Relaxed structures from a DFT study of Y substituting for Hf at the (011) twin boundary in monoclinic HfO2

They can include metastable forms and reference structures, such as a clean host or a free molecule. Learned potentials proposed many of the starting structures, and made any amorphous part.

A periodic cell (Hf79O160Y, charge -1), relaxed in r2SCAN:
240
Lattice="-3.3708 10.3634 -10.4455 3.3708 10.3634 10.4455 14.469 0 5.2227" pbc="T T T"
Y -2.527 10.552 -8.945
O -0.673 9.48 -8.618
O 3.334 11.234 -7.027
O -1.755 11.244 -6.919
Hf 5.052 10.155 -6.76
Hf -0.058 10.147 -6.748
Hf 2.154 12.746 -6.322
O 3.893 8.631 -6.051
O -1.237 8.622 -6.045
O -1.233 13.836 -6.043
O 0.581 6.439 -5.345
O 0.598 11.634 -5.329
O 5.695 11.626 -5.349
O 1.074 9.112 -5.117
O 6.185 9.114 -5.121
O 1.082 14.301 -5.12
O 2.888 6.926 -4.412
O 2.9 12.101 -4.417
O 7.995 12.11 -4.415
Hf -0.502 7.995 -4.148
Hf 4.617 7.998 -4.146
Hf -0.499 13.18 -4.148
Hf 4.62 13.176 -4.149
Hf 1.717 5.407 -3.712
Hf 1.718 10.591 -3.711
Hf 6.834 10.587 -3.712
Hf 1.72 15.768 -3.709
O 3.445 9.513 -3.442
O 8.552 9.516 -3.448
O 3.448 14.691 -3.443
O 0.144 6.526 -2.735
O 5.266 6.526 -2.738
O 0.143 11.705 -2.729
O 5.254 11.707 -2.736
O 10.293 11.758 -2.663
O 0.143 16.887 -2.735
O 0.639 3.86 -2.516
O 0.64 9.036 -2.51
O 5.751 9.032 -2.511
O 10.787 8.959 -2.477
O 0.64 14.214 -2.512
O 5.758 14.214 -2.511
O 7.568 6.043 -1.807
O 2.457 6.055 -1.812
O 2.455 11.229 -1.808
O 7.544 11.21 -1.795
O 2.456 16.4 -1.808
Hf 4.19 4.981 -1.543
Hf 4.183 10.154 -1.538
Hf 9.294 10.157 -1.531
Hf 4.181 15.329 -1.539
Hf 1.292 2.388 -1.095
Hf 11.501 7.548 -1.097
Hf 1.283 7.563 -1.102
Hf 6.4 7.563 -1.098
Hf 1.281 12.741 -1.1
Hf 6.398 12.74 -1.099
Hf 11.508 12.732 -1.092
Hf 1.27 17.925 -1.101
O 3.035 3.473 -0.866
O 3.01 8.642 -0.831
O 8.114 8.638 -0.818
O 3.01 13.815 -0.83
O 8.125 13.814 -0.827
O 4.821 6.45 -0.123
O 9.932 6.438 -0.123
O 4.823 11.622 -0.124
O 9.933 11.615 -0.089
O 4.839 16.79 -0.132
O 0.137 19.392 0.018
O 5.336 3.944 0.091
O 0.201 3.951 0.094
O 0.205 9.116 0.1
O 5.319 9.115 0.1
O 10.43 9.111 0.117
O 0.207 14.28 0.1
O 5.318 14.287 0.102
O 10.426 14.299 0.103
O 2.038 1.849 0.773
O 2.016 6.932 0.802
O 7.131 6.918 0.806
O 12.242 6.914 0.815
O 2.02 12.096 0.801
O 7.131 12.103 0.81
O 12.226 12.133 0.848
O 2.016 17.279 0.802
O 7.132 17.283 0.807
Hf 3.746 2.824 1.064
Hf 8.853 2.813 1.075
Hf 3.746 7.997 1.073
Hf 8.858 7.998 1.078
Hf 3.746 13.174 1.074
Hf 8.863 13.172 1.078
Hf 3.764 18.348 1.081
Hf 0.851 5.406 1.511
Hf 5.959 5.405 1.513
Hf 11.072 5.401 1.515
Hf 0.847 10.585 1.511
Hf 5.962 10.586 1.511
Hf 11.073 10.589 1.519
Hf 0.847 15.763 1.505
Hf 5.965 15.761 1.51
Hf 11.075 15.769 1.51
O 7.689 4.332 1.782
O 12.796 4.323 1.786
O 2.599 4.369 1.774
O 2.575 9.512 1.782
O 7.687 9.51 1.789
O 12.803 9.515 1.783
O 2.576 14.685 1.784
O 7.689 14.69 1.782
O 12.805 14.704 1.781
O 9.497 1.344 2.483
O 4.398 1.351 2.496
O 4.394 6.534 2.489
O 9.501 6.524 2.488
O 4.389 11.704 2.484
O 9.495 11.705 2.504
O 4.39 16.876 2.489
O 9.496 16.883 2.483
O 4.891 3.864 2.719
O 9.993 3.853 2.711
O 4.885 9.038 2.709
O 9.993 9.035 2.719
O 4.885 14.212 2.711
O 9.998 14.213 2.712
O 4.963 19.387 2.728
O 9.989 19.395 2.705
O 11.808 6.05 3.416
O 1.588 6.059 3.416
O 6.701 6.051 3.417
O 1.584 11.23 3.412
O 6.693 11.225 3.42
O 11.804 11.217 3.431
O 1.58 16.401 3.414
O 6.698 16.403 3.416
O 11.803 16.406 3.417
Hf 3.31 4.973 3.688
Hf 8.424 4.971 3.688
Hf 13.535 4.97 3.691
Hf 3.312 10.153 3.684
Hf 8.423 10.152 3.693
Hf 13.537 10.152 3.688
Hf 3.309 15.333 3.687
Hf 8.424 15.33 3.686
Hf 13.532 15.328 3.686
Hf 10.643 2.383 4.125
Hf 5.526 7.563 4.121
Hf 10.639 7.56 4.124
Hf 5.525 12.743 4.122
Hf 10.636 12.739 4.127
Hf 5.533 17.924 4.124
Hf 10.625 17.924 4.119
O 7.255 3.458 4.393
O 12.347 3.476 4.399
O 2.137 8.643 4.394
O 7.253 8.636 4.397
O 12.366 8.635 4.394
O 2.138 13.817 4.395
O 7.256 13.811 4.39
O 12.365 13.812 4.394
O 12.312 19.016 4.391
O 14.129 1.306 5.034
O 3.953 6.448 5.099
O 9.068 6.444 5.099
O 14.178 6.452 5.098
O 3.954 11.625 5.09
O 9.062 11.622 5.107
O 14.178 11.621 5.102
O 9.054 16.799 5.1
O 14.172 16.776 5.098
O 9.56 3.936 5.323
O 4.449 9.116 5.312
O 9.561 9.113 5.327
O 4.448 14.294 5.321
O 9.561 14.29 5.321
O 6.262 6.92 6.027
O 11.376 6.919 6.028
O 6.259 12.106 6.031
O 11.372 12.098 6.031
O 11.361 17.272 6.023
Hf 13.113 2.802 6.302
Hf 2.876 7.998 6.295
Hf 7.989 7.993 6.3
Hf 13.103 7.994 6.298
Hf 2.876 13.176 6.3
Hf 7.985 13.177 6.301
Hf 13.101 13.171 6.3
Hf 13.083 18.345 6.293
Hf 10.211 5.4 6.736
Hf 5.087 10.585 6.732
Hf 10.2 10.585 6.739
Hf 10.199 15.761 6.734
O 11.935 4.326 7.01
O 6.821 9.511 7.005
O 11.928 9.509 7.006
O 6.825 14.708 6.988
O 11.925 14.682 7.005
O 8.634 6.52 7.707
O 13.743 6.528 7.711
O 3.522 11.7 7.688
O 8.628 11.704 7.714
O 13.741 11.698 7.71
O 13.738 16.847 7.698
O 14.262 3.87 7.932
O 4.017 9.033 7.909
O 9.125 9.03 7.935
O 14.24 9.035 7.933
O 9.127 14.213 7.929
O 14.238 14.201 7.932
O 10.944 6.042 8.64
O 5.819 11.218 8.643
O 10.937 11.225 8.641
Hf 12.674 4.963 8.908
Hf 7.547 10.147 8.915
Hf 12.665 10.151 8.91
Hf 12.667 15.329 8.905
Hf 9.77 7.556 9.343
Hf 14.88 7.562 9.345
Hf 9.764 12.742 9.35
Hf 14.881 12.741 9.347
O 6.374 8.635 9.62
O 11.496 8.632 9.613
O 11.495 13.812 9.614
O 13.31 6.444 10.319
O 8.196 11.621 10.323
O 13.307 11.624 10.32
O 8.694 9.108 10.54
O 13.801 9.115 10.542
O 13.803 14.293 10.544
O 15.616 6.922 11.25
O 15.617 12.098 11.247
O 10.501 12.103 11.252
Hf 12.228 7.997 11.52
Hf 9.324 10.58 11.965
Hf 14.441 10.588 11.957
O 11.066 9.52 12.22
O 16.165 9.507 12.224
O 15.169 11.23 13.854
Hf 16.901 10.148 14.128

A periodic cell (Hf107O216Y, charge -1), relaxed in r2SCAN:
324
Lattice="9.3556 -7.3571 0 5.9847 7.3571 0 -0.0218 0.1695 32.8333" pbc="T T T"
O 9.642 -6.709 0.2
O 5.401 0.633 0.205
O 10.512 0.639 0.21
O 5.934 -1.964 1.105
O 11.046 -1.958 1.098
O 6.807 5.397 1.097
O 3.034 0.925 1.434
O 8.138 0.928 1.431
O 13.245 0.93 1.428
O 4.069 4.46 1.438
Hf 8.992 -5.011 1.501
O 8.31 -2.896 1.455
Hf 4.759 2.349 1.493
Hf 9.866 2.346 1.496
O 9.183 4.455 1.452
Hf 4.309 -0.883 1.671
Hf 9.422 -0.884 1.661
Hf 14.532 -0.887 1.656
O 10.759 -4.44 2.248
O 6.508 2.915 2.293
O 11.606 2.922 2.304
O 9.539 -6.754 2.677
O 5.311 0.614 2.68
O 10.413 0.606 2.687
Hf 6.764 -2.79 2.972
Hf 11.882 -2.795 2.964
Hf 7.637 4.566 2.97
O 2.679 -0.884 3.197
O 7.808 -0.87 3.204
O 12.913 -0.876 3.188
O 3.669 2.719 3.347
O 7.89 -4.655 3.353
Hf 2.05 1.171 3.36
Hf 7.167 1.16 3.361
Hf 12.28 1.156 3.358
O 8.779 2.696 3.362
O 5.841 5.413 3.446
O 4.989 -1.909 3.47
O 10.1 -1.925 3.468
O 10.315 -5.342 4.829
O 6.105 1.929 4.919
O 11.2 1.92 4.908
O 7.413 -2.733 4.993
O 12.504 -2.744 4.987
O 8.279 4.599 4.988
Hf 14.123 -1.261 5.065
Hf 3.88 -1.235 5.077
Hf 9.018 -1.24 5.073
O 3.291 0.798 5.08
O 13.447 0.791 5.143
O 8.346 0.791 5.154
Hf 8.55 -4.59 5.427
Hf 4.294 2.739 5.425
Hf 9.42 2.753 5.429
O 6.501 6.601 5.9
O 4.586 -3.016 6.028
O 5.644 -0.656 5.96
O 10.76 -0.642 5.964
O 9.69 -2.988 6.066
O 5.431 4.318 6.054
Y 1.659 0.93 6.71
Hf 6.774 0.917 6.67
Hf 11.899 0.934 6.669
O 6.904 -4.472 6.922
Hf 6.336 -2.448 6.93
Hf 11.472 -2.44 6.94
O 7.857 2.855 6.923
Hf 7.206 4.902 6.92
O 7.916 -0.96 7.048
O 13.032 -0.959 7.049
O 2.814 2.933 6.956
O 2.854 -1.044 7.059
O 9.119 -5.513 7.211
O 5.01 1.772 7.236
O 10.123 1.8 7.231
O 5.222 -1.811 8.524
O 10.333 -1.797 8.523
O 6.093 5.567 8.516
O 7.431 0.965 8.704
O 12.531 0.965 8.711
Hf 8.103 -4.895 8.806
O 7.492 -2.855 8.83
O 2.376 0.97 8.824
Hf 3.897 2.456 8.818
Hf 8.992 2.451 8.804
O 8.35 4.483 8.841
O 12.607 -2.84 8.856
Hf 3.455 -0.925 9.075
Hf 8.567 -0.923 9.07
Hf 13.681 -0.917 9.073
O 9.896 -4.35 9.695
O 5.662 3.01 9.707
O 10.762 3.007 9.702
O 8.835 -6.698 9.774
O 4.637 0.637 9.775
O 9.699 0.653 9.782
Hf 5.92 -2.754 10.315
Hf 11.036 -2.755 10.316
Hf 6.799 4.606 10.317
O 1.878 -0.813 10.606
O 7.006 -0.797 10.595
O 12.112 -0.788 10.6
Hf 1.231 1.239 10.665
Hf 6.343 1.239 10.675
Hf 11.442 1.242 10.675
O 7.05 -4.615 10.762
O 4.133 -1.933 10.835
O 9.246 -1.929 10.832
O 7.944 2.737 10.757
O 2.83 2.759 10.766
O 5.008 5.438 10.831
O 9.475 -5.438 12.278
O 5.237 1.913 12.276
O 10.346 1.913 12.278
O 6.561 -2.698 12.382
O 11.672 -2.694 12.386
Hf 3.056 -1.166 12.386
Hf 8.173 -1.164 12.384
Hf 13.284 -1.16 12.383
O 7.429 4.649 12.386
O 2.42 0.87 12.537
O 7.534 0.868 12.547
O 12.645 0.872 12.546
Hf 7.699 -4.565 12.773
Hf 3.458 2.795 12.773
Hf 8.568 2.791 12.775
O 4.922 -0.615 13.054
O 10.037 -0.613 13.055
O 5.795 6.744 13.056
O 8.839 -2.921 13.439
O 4.597 4.436 13.434
O 9.71 4.434 13.438
Hf 0.797 0.883 14.075
Hf 5.91 0.879 14.08
Hf 11.026 0.88 14.082
O 6.151 -4.456 14.29
O 11.266 -4.456 14.288
Hf 5.465 -2.346 14.254
Hf 10.58 -2.346 14.254
O 2.088 -0.933 14.311
O 7.201 -0.934 14.313
O 12.317 -0.933 14.313
O 7.022 2.899 14.293
Hf 6.335 5.011 14.257
O 8.529 -5.394 14.638
O 4.288 1.963 14.637
O 9.402 1.963 14.638
O 4.827 -0.627 15.525
O 9.941 -0.628 15.526
O 5.699 6.731 15.526
Hf 7.4 -4.606 16.065
O 6.579 -2.691 16.067
O 11.694 -2.692 16.067
Hf 2.95 -1.052 16.129
Hf 8.064 -1.053 16.13
Hf 13.178 -1.052 16.131
Hf 3.158 2.749 16.064
Hf 8.271 2.75 16.065
O 7.452 4.666 16.067
O 1.945 0.949 16.167
O 7.059 0.948 16.169
O 12.171 0.95 16.167
O 3.952 -2.925 16.32
O 9.064 -2.926 16.321
O 4.825 4.433 16.316
O 8.533 -5.43 17.544
O 4.292 1.928 17.544
O 9.405 1.928 17.544
Hf 5.36 -2.547 17.816
Hf 10.474 -2.547 17.815
Hf 6.232 4.811 17.815
O 1.792 -1.04 17.897
O 6.906 -1.041 17.898
O 12.019 -1.04 17.897
O 6.141 -4.511 17.954
O 11.254 -4.511 17.954
O 7.013 2.846 17.953
Hf 0.811 0.863 18.052
Hf 5.925 0.862 18.053
Hf 11.038 0.862 18.053
O 4.418 -0.718 18.285
O 9.531 -0.719 18.286
O 14.644 -0.719 18.285
O 8.909 -3.104 19.06
O 4.666 4.254 19.057
O 9.78 4.254 19.06
Hf 7.689 -4.669 19.404
Hf 3.447 2.688 19.404
Hf 8.561 2.688 19.404
O 2.334 0.794 19.613
O 7.448 0.794 19.613
O 12.561 0.794 19.613
Hf 2.962 -1.258 19.718
Hf 8.075 -1.258 19.718
Hf 13.189 -1.258 19.718
O 6.519 -2.701 19.824
O 11.633 -2.701 19.823
O 7.39 4.656 19.823
O 9.319 -5.835 19.918
O 5.077 1.523 19.919
O 10.19 1.523 19.919
O 4.261 -1.599 21.244
O 9.374 -1.598 21.244
O 5.132 5.758 21.244
O 7.013 -4.669 21.416
O 2.772 2.688 21.416
O 7.885 2.688 21.416
Hf 1.2 1.234 21.503
Hf 6.313 1.234 21.503
Hf 11.427 1.234 21.503
O 1.875 -0.782 21.609
O 6.989 -0.782 21.609
O 12.102 -0.782 21.609
Hf 5.873 -2.74 21.826
Hf 10.987 -2.74 21.825
Hf 6.745 4.617 21.825
O 9.746 -4.289 22.224
O 5.504 3.068 22.226
O 10.617 3.069 22.226
O 8.915 -6.663 22.626
O 4.673 0.695 22.627
O 9.787 0.695 22.628
Hf 3.443 -0.852 23.066
Hf 8.556 -0.852 23.066
Hf 13.67 -0.852 23.066
O 7.447 -2.811 23.283
O 12.561 -2.812 23.282
O 8.319 4.546 23.283
Hf 8.113 -4.838 23.37
Hf 3.871 2.519 23.37
Hf 8.984 2.519 23.37
O 2.311 1.062 23.475
O 7.424 1.062 23.476
O 12.537 1.062 23.476
O 5.08 -1.956 23.647
O 10.193 -1.957 23.646
O 5.952 5.401 23.646
O 9.36 -5.231 24.916
O 5.117 2.125 24.917
O 10.231 2.127 24.918
O 2.773 -0.891 25.087
O 7.886 -0.891 25.087
O 12.999 -0.891 25.087
Hf 6.326 -2.35 25.201
Hf 11.44 -2.35 25.201
Hf 7.198 5.007 25.201
O 6.993 -4.376 25.282
O 2.751 2.981 25.282
O 7.864 2.981 25.282
Hf 1.64 1.02 25.502
Hf 6.754 1.02 25.503
Hf 11.867 1.02 25.503
O 5.523 -0.525 25.939
O 10.636 -0.525 25.937
O 6.394 6.831 25.937
O 4.691 -2.899 26.339
O 9.805 -2.898 26.338
O 5.562 4.458 26.336
Hf 8.566 -4.448 26.744
Hf 4.323 2.909 26.744
Hf 9.437 2.909 26.745
O 3.209 0.951 26.955
O 8.322 0.951 26.956
O 13.436 0.951 26.955
O 7.425 -2.516 27.149
O 12.538 -2.516 27.148
Hf 3.884 -1.064 27.069
Hf 8.997 -1.064 27.068
Hf 14.111 -1.064 27.068
O 8.296 4.84 27.149
O 10.179 -5.591 27.316
O 5.938 1.769 27.318
O 11.051 1.768 27.319
O 5.119 -1.356 28.648
O 10.234 -1.352 28.645
O 5.99 5.997 28.646
O 7.918 -4.485 28.74
O 3.679 2.871 28.742
O 8.791 2.871 28.742
Hf 2.121 1.429 28.849
Hf 7.234 1.429 28.851
Hf 12.348 1.429 28.852
O 2.751 -0.623 28.954
O 7.864 -0.623 28.953
O 12.978 -0.622 28.954
Hf 6.75 -2.519 29.167
Hf 11.862 -2.519 29.166
Hf 7.621 4.838 29.167
O 5.527 -4.082 29.501
O 10.636 -4.08 29.487
O 6.4 3.274 29.502
O 0.652 0.887 30.257
O 5.769 0.888 30.266
O 10.885 0.889 30.272
Hf 4.272 -0.69 30.519
Hf 9.385 -0.691 30.516
Hf 14.499 -0.689 30.517
O 8.298 -2.678 30.614
O 4.053 4.676 30.616
O 9.17 4.679 30.615
O 3.284 1.214 30.673
O 8.4 1.214 30.673
O 13.514 1.217 30.672
Hf 9.087 -4.641 30.754
Hf 4.841 2.715 30.757
Hf 9.955 2.717 30.758
O 5.909 -1.754 31.025
O 11.023 -1.751 31.02
O 6.78 5.603 31.023
O 10.522 -4.251 32.206
O 6.265 3.099 32.234
O 11.381 3.102 32.233
O 3.144 -0.778 32.401
O 8.259 -0.779 32.403
O 13.371 -0.776 32.397
Hf 7.256 1.225 32.449
Hf 12.368 1.225 32.446
O 7.879 -4.492 32.513
Hf 7.04 -2.583 32.508
Hf 12.149 -2.589 32.504
Hf 2.147 1.228 32.454
O 3.635 2.859 32.512
O 8.745 2.863 32.511
Hf 7.913 4.776 32.506

A periodic cell (Hf107O216Y, charge -1), relaxed in r2SCAN:
324
Lattice="9.3556 -7.3571 0 5.9847 7.3571 0 -0.0218 0.1695 32.8333" pbc="T T T"
O 9.637 -6.731 0.211
O 5.395 0.628 0.211
O 10.509 0.627 0.212
O 5.935 -1.962 1.1
O 11.048 -1.962 1.1
O 6.807 5.394 1.1
O 8.314 -2.898 1.445
O 3.02 0.933 1.424
O 8.135 0.935 1.425
O 13.249 0.933 1.427
O 4.07 4.457 1.449
O 9.185 4.456 1.447
Hf 9.001 -5.011 1.481
Hf 4.756 2.346 1.484
Hf 9.871 2.347 1.484
Hf 4.31 -0.88 1.655
Hf 9.426 -0.879 1.658
Hf 14.54 -0.882 1.663
O 10.739 -4.435 2.303
O 6.497 2.921 2.299
O 11.611 2.924 2.299
O 9.542 -6.743 2.682
O 5.299 0.613 2.682
O 10.415 0.615 2.683
Hf 6.769 -2.79 2.963
Hf 11.878 -2.795 2.965
Hf 7.638 4.565 2.965
O 2.692 -0.871 3.191
O 7.803 -0.868 3.191
O 12.917 -0.869 3.201
O 7.907 -4.649 3.351
Hf 2.052 1.161 3.355
Hf 7.163 1.164 3.354
Hf 12.281 1.166 3.352
O 3.664 2.695 3.352
O 8.776 2.699 3.355
O 4.99 -1.913 3.46
O 10.099 -1.913 3.461
O 5.861 5.439 3.46
O 10.328 -5.437 4.907
O 6.09 1.93 4.906
O 11.203 1.934 4.903
O 12.506 -2.758 4.972
O 7.392 -2.737 4.981
O 8.287 4.615 4.976
Hf 3.895 -1.242 5.063
Hf 8.993 -1.239 5.063
Hf 14.105 -1.239 5.072
O 3.225 0.789 5.138
O 8.33 0.798 5.143
O 13.459 0.814 5.131
Hf 8.538 -4.605 5.421
Hf 4.3 2.756 5.421
Hf 9.416 2.755 5.423
O 4.575 -3.007 6.036
O 9.674 -3.01 6.031
O 5.637 -0.652 5.956
O 10.699 -0.636 5.963
O 5.44 4.35 6.043
O 6.501 6.698 5.964
Hf 1.655 0.917 6.664
Hf 6.77 0.923 6.668
Hf 11.881 0.926 6.663
O 6.986 -4.482 6.896
Hf 6.344 -2.451 6.933
Hf 11.44 -2.456 6.92
O 12.961 -0.969 6.913
O 2.729 2.84 6.882
O 7.845 2.855 6.908
Hf 7.233 4.896 6.932
O 2.806 -0.964 7.027
O 7.905 -0.965 7.034
O 9.243 -5.567 7.222
O 5.003 1.797 7.215
O 10.114 1.811 7.214
O 5.213 -1.8 8.506
O 10.326 -1.772 8.502
O 6.217 5.513 8.526
O 2.304 0.959 8.689
O 7.42 0.96 8.689
O 12.482 1.045 8.679
Hf 8.13 -4.901 8.817
O 7.479 -2.855 8.814
O 12.522 -2.933 8.782
Hf 3.864 2.44 8.798
Hf 9 2.449 8.808
O 8.432 4.473 8.815
Y 13.677 -0.93 9.028
Hf 3.438 -0.934 9.068
Hf 8.562 -0.917 9.067
O 9.905 -4.317 9.684
O 5.647 2.989 9.672
O 10.75 3.017 9.71
O 8.835 -6.601 9.837
O 4.577 0.643 9.774
O 9.693 0.657 9.777
Hf 5.916 -2.753 10.309
Hf 11.042 -2.739 10.313
Hf 6.787 4.59 10.311
O 1.889 -0.791 10.595
O 6.99 -0.791 10.584
O 7.058 -4.599 10.75
O 12.045 -0.798 10.658
Hf 6.319 1.24 10.665
Hf 11.457 1.235 10.661
Hf 1.214 1.262 10.672
O 7.924 2.734 10.745
O 4.137 -1.92 10.829
O 9.232 -1.929 10.819
O 2.832 2.744 10.751
O 5.021 5.342 10.909
O 9.495 -5.413 12.292
O 5.237 1.926 12.269
O 10.347 1.909 12.267
O 6.558 -2.696 12.375
O 11.667 -2.719 12.391
Hf 3.057 -1.156 12.38
Hf 8.169 -1.16 12.377
Hf 13.286 -1.171 12.377
O 7.447 4.655 12.384
O 2.424 0.876 12.55
O 7.528 0.871 12.534
O 12.657 0.884 12.541
Hf 7.699 -4.566 12.767
Hf 3.454 2.795 12.774
Hf 8.572 2.79 12.766
O 4.924 -0.606 13.05
O 10.025 -0.613 13.058
O 5.797 6.755 13.061
O 8.828 -2.915 13.445
O 9.715 4.435 13.434
O 4.578 4.44 13.49
Hf 0.804 0.887 14.082
Hf 5.914 0.884 14.077
Hf 11.028 0.883 14.067
Hf 5.47 -2.346 14.242
Hf 10.577 -2.348 14.245
Hf 6.344 5.011 14.237
O 6.153 -4.455 14.286
O 11.267 -4.46 14.3
O 2.091 -0.93 14.31
O 7.198 -0.928 14.307
O 12.303 -0.925 14.304
O 7.026 2.896 14.283
O 8.53 -5.397 14.641
O 4.29 1.958 14.639
O 9.403 1.965 14.632
O 4.825 -0.639 15.527
O 9.935 -0.633 15.533
O 5.694 6.71 15.538
Hf 7.402 -4.606 16.065
O 6.569 -2.693 16.061
O 11.679 -2.689 16.059
Hf 2.946 -1.056 16.125
Hf 8.059 -1.055 16.122
Hf 13.168 -1.059 16.117
Hf 3.166 2.758 16.067
Hf 8.274 2.752 16.063
O 7.436 4.661 16.058
O 1.944 0.946 16.174
O 7.055 0.949 16.168
O 12.171 0.948 16.17
O 3.933 -2.932 16.338
O 9.049 -2.929 16.337
O 4.793 4.421 16.364
O 8.535 -5.433 17.548
O 9.405 1.923 17.546
O 4.292 1.921 17.551
Hf 5.359 -2.547 17.813
Hf 10.473 -2.546 17.814
Hf 6.228 4.811 17.817
O 1.801 -1.047 17.899
O 6.914 -1.044 17.898
O 12.03 -1.045 17.898
O 6.145 -4.509 17.956
O 11.262 -4.506 17.955
O 7.017 2.848 17.957
Hf 0.815 0.859 18.054
Hf 5.929 0.861 18.055
Hf 11.043 0.86 18.052
O 4.43 -0.72 18.299
O 9.546 -0.718 18.305
O 14.663 -0.718 18.314
O 8.915 -3.104 19.068
O 4.678 4.25 19.084
O 9.788 4.252 19.07
Hf 7.693 -4.668 19.404
Hf 3.452 2.688 19.405
Hf 8.565 2.689 19.404
O 2.336 0.792 19.617
O 7.451 0.793 19.618
O 12.564 0.793 19.617
Hf 2.966 -1.26 19.719
Hf 8.08 -1.259 19.72
Hf 13.194 -1.26 19.722
O 6.523 -2.702 19.829
O 11.636 -2.702 19.829
O 7.397 4.654 19.831
O 9.325 -5.827 19.925
O 5.08 1.521 19.925
O 10.195 1.526 19.923
O 4.264 -1.598 21.252
O 9.377 -1.6 21.253
O 5.136 5.761 21.255
O 7.019 -4.67 21.422
O 2.776 2.686 21.423
O 7.89 2.686 21.422
Hf 1.203 1.234 21.503
Hf 6.317 1.233 21.503
Hf 11.431 1.234 21.502
O 1.879 -0.781 21.616
O 6.992 -0.782 21.615
O 12.105 -0.781 21.616
Hf 5.878 -2.74 21.826
Hf 10.991 -2.74 21.827
Hf 6.749 4.618 21.827
O 9.752 -4.288 22.235
O 5.51 3.068 22.233
O 10.623 3.068 22.232
O 8.92 -6.661 22.634
O 4.679 0.695 22.634
O 9.791 0.695 22.632
Hf 3.447 -0.851 23.068
Hf 8.561 -0.851 23.068
Hf 13.674 -0.85 23.069
O 7.45 -2.811 23.289
O 12.564 -2.811 23.289
O 8.321 4.545 23.289
Hf 8.117 -4.837 23.37
Hf 3.875 2.519 23.37
Hf 8.988 2.519 23.37
O 2.315 1.061 23.484
O 7.429 1.06 23.484
O 12.542 1.061 23.484
O 5.083 -1.957 23.653
O 10.197 -1.955 23.654
O 5.954 5.401 23.655
O 9.363 -5.231 24.925
O 5.121 2.127 24.924
O 10.234 2.126 24.924
O 2.777 -0.892 25.095
O 7.891 -0.892 25.095
O 13.004 -0.892 25.096
Hf 6.33 -2.35 25.201
Hf 11.444 -2.35 25.201
Hf 7.202 5.007 25.201
O 6.996 -4.376 25.288
O 2.754 2.981 25.289
O 7.867 2.981 25.288
Hf 1.645 1.021 25.505
Hf 6.758 1.021 25.505
Hf 11.872 1.021 25.505
O 5.528 -0.525 25.943
O 10.641 -0.525 25.944
O 6.399 6.832 25.945
O 4.697 -2.899 26.345
O 9.81 -2.899 26.345
O 5.569 4.458 26.346
Hf 8.57 -4.447 26.745
Hf 4.328 2.91 26.745
Hf 9.441 2.91 26.745
O 3.212 0.952 26.962
O 8.326 0.952 26.962
O 13.439 0.952 26.962
Hf 3.888 -1.064 27.068
Hf 9.001 -1.064 27.068
Hf 14.114 -1.064 27.068
O 7.43 -2.519 27.154
O 12.543 -2.519 27.155
O 8.301 4.839 27.154
O 10.183 -5.588 27.327
O 5.94 1.768 27.327
O 11.054 1.768 27.327
O 7.925 -4.486 28.748
O 5.124 -1.353 28.652
O 10.237 -1.353 28.652
O 3.682 2.871 28.748
O 8.796 2.871 28.747
O 5.996 6.005 28.653
Hf 2.126 1.428 28.853
Hf 7.239 1.428 28.852
Hf 12.353 1.428 28.853
O 2.753 -0.624 28.958
O 7.867 -0.624 28.958
O 12.98 -0.624 28.958
Hf 6.754 -2.519 29.166
Hf 11.867 -2.519 29.167
Hf 7.625 4.839 29.166
O 5.534 -4.084 29.511
O 10.648 -4.084 29.513
O 6.405 3.273 29.511
O 0.67 0.889 30.286
O 5.783 0.888 30.285
O 10.897 0.888 30.286
Hf 4.277 -0.693 30.518
Hf 9.39 -0.692 30.518
Hf 14.503 -0.693 30.519
O 8.302 -2.677 30.617
O 4.06 4.681 30.617
O 9.173 4.681 30.617
O 3.296 1.21 30.674
O 8.409 1.211 30.673
O 13.522 1.21 30.674
Hf 9.083 -4.641 30.756
Hf 4.841 2.717 30.756
Hf 9.954 2.717 30.756
O 5.91 -1.758 31.027
O 11.023 -1.758 31.027
O 6.782 5.6 31.027
O 6.25 3.095 32.25
O 10.489 -4.263 32.255
O 11.363 3.095 32.251
O 3.144 -0.78 32.404
O 8.256 -0.778 32.402
O 13.369 -0.779 32.404
Hf 2.136 1.222 32.44
Hf 7.251 1.223 32.441
Hf 12.365 1.222 32.441
O 7.862 -4.496 32.504
Hf 7.043 -2.58 32.506
Hf 12.157 -2.579 32.507
O 3.621 2.862 32.504
O 8.735 2.861 32.504
Hf 7.914 4.776 32.506
